At the PBEsol level, AgAl (space group P4/mmm) shows a ρλ along the c-axis of 8.318 10⁻¹⁶ Ω m² and a mixing energy relative to Al and Ag in the Fm-3m structure of -38.00 meV/atom.